First-principles data

1. Mn$_{2}$Sb(100) (P4/nmm), slab thickness = 7.7 Å: DFT (r2SCAN) (remark: not the ground state) calculated VBM–CBM gap 0.00 eV